Calculated properties

formula, symmetry, case, functional, remark, result
clean RuAl(110) slab, -, "C atom (in CO; bonded to O, and to 2 Ru and Al of the surface) of reacted Cr(CO)6 (split into C5CrO5 (on Al and Ru) and CO (on Al and Ru)), adsorbed at a surface density of 1.00 × 10¹⁴ per cm²", PBEsol ΔSCF on r2SCAN+rVV10 geometries, "its lab check passed, but had no case like this; other products may be lower", "binding energy of the C 1s photoemission line (zero at the Fermi level, calibrated using one measured line) 285.60 eV"
C54 TiSi2, Fddd, with a the shortest axis and c the longest, HSE06, not checked against measurements, A_FS (sum of spin-up and spin-down) 24.5 Å⁻²; v_F (Fermi-surface average) 8.24 ×10⁵ m/s; N(E_F) 0.293 states/(eV atom)
reaction Al(N(CH3)2)(MeCp)* → Al(N(CH3)2)* + (MeCp)* on Al/Sc-terminated Al3Sc(111), -, -, r2SCAN+rVV10//rev-vdW-DF2, this method puts whole depositions too far uphill, ΔE of reaction with adsorbates at infinite separation -0.25 eV
the reaction CCH2CH2CH(O)CHC* + O* → CCH2CHCH(O)CHC* + OH* on Ru(0001), -, -, r2SCAN+rVV10//rev-vdW-DF2, not checked against measurements, ΔE of reaction with adsorbates at infinite separation 1.25 eV